First-principles data

## H/Si(001)-(2×1) (fully covered apart from the reacting sites), band of the rock of SiH2 bonded to C and Cl (mixed with the antisymmetric Si-C stretch of C bonded to four Si; skeletal bend at Si bonded to C, Cl and two Si; one mode per cell) at the reacting site after the step SiH2Cl2(g) → SiH2Cl* + Cl* (at the two atoms of one dimer (bare Si and bare C)), 2.4 nm² cell
r²SCAN+rVV10 results
remark: the product may have lower forms
harmonic normal-mode frequency: 638 cm-1
harmonic wavenumber with deuterium substituted for hydrogen: 616 cm-1

## gaseous tris(dimethylamido)(methyl)tin (SnMe(NMe2)3), C atom (bonded to 3 H and Sn), isolated molecule
r²SCAN+rVV10 results
bond length d(C-H): 1.09 Å
bond length d(C-Sn): 2.14 Å

## clean Ir(111) surface, adsorbed product of the step GeH4 → GeH3* + H*, coverage 0.98 per nm²
r²SCAN on r²SCAN+rVV10 geometries results
remark: the product may have lower forms
work function of the adsorbate-covered surface: 5.50 eV

## a-Si4O5N2, one H2O molecule, at one cell's bottleneck, in a ring of 6 Si, 3 N and 3 O atoms, centred 1.77 Å from the nearest atom of the undisturbed glass, closest contact H to N 1.87 Å
r²SCAN+rVV10 results
remark: a learned potential made the glass; for the intact gas, which may also react with the glass
distance covered in the barrier-crossing hop: 2.1 Å
maximum net displacement of a glass atom in the jump over the barrier: 0.6 Å
barrier height of that single hop above the higher of its two minima, at coarser numerical settings: 0.03 eV
migration energy Em for that individual jump from its deeper side, computed with coarser settings: 0.69 eV

## clean Mo(110) surface, reaction [C5H14NSi]* + TaCl5 → Cl* + [C5H14NSi]TaCl4* at a full inhibitor layer of (dimethylamino)trimethylsilane (bound by SiMe3(NMe2) → SiC5H14N* + ½ H2; 2.0 per nm²), 1.54 nm² cell
r²SCAN+rVV10 results
remark: not checked against measurements
energy change of reaction from isolated reactants to adsorbed products: -3.07 eV

## dissociation of an isolated C2H5Cl molecule into C2H5 and Cl⁻ upon capture of a free electron, parent molecule: chloroethane
ωB97M-V//ωB97X-D3(BJ) results
remark: not checked against measurements
thermochemical threshold Eth(0 K): 0.02 eV

## monoclinic HfO2 [P21/c], Al on Hf's site, charge +1, spin 1, about C1 symmetry, nucleus: O with 1 Al at 2.10 Å and 2 Hf at 2.25 to 2.36 Å, with the most spin
DD-PBE0 on HSE06 geometries results
remark: a lower, rearranged state exists
¹⁷O isotropic hyperfine coupling constant: -25.5 MHz
¹⁷O anisotropic hfi parameter (A∥ − a)/2: -62.2 MHz
¹⁷O quadrupole coupling constant: -13.7 MHz
Voronoi atomic spin population ρ: 0.885 electrons

## single Li atom on free-standing monolayer 1H-MoTe2 with a single Mo vacancy, at the transition state for passing through
r²SCAN+rVV10 results
vertical distance from the sheet midplane: 1.95 Å
Bader charge of Li: 0.85 e
μ_Li (Hirshfeld): 0.03 μB
total magnetisation: 3 μB
shortest Li-Te distance: 2.45 Å
distortion energy of the sheet: 0.97 eV